Simulation summary

## Mg2Ir3Sb in P-3m1, (10-10) surface, 15.3 Å film
HISS results
WF: 4.26 eV

## ilmenite-type zinc metagermanate in R-3, no. 148
PBEsol results
bulk modulus: 186 GPa

## tetragonal AlMn2Mo(110) surface in P4/mmm, no. 123, 4.2 Å film
PET-OMat-S (machine-learned potential) results
surface energy γ: 2.02 J/m^2

## Mg2AgGeTe4 in I-42m, Sb substituting for Ge, 1 in 5
r2SCAN results
density of electronic states g(E) within roughly 0.4 eV on either side of the Fermi level: 0.263 states/eV per atom